compound	space group	method	volume per atom [A^3/atom]
cubic Ti$_5$Cu$_8$Al$_3$	No. 221	DFT (r2SCAN)	13.7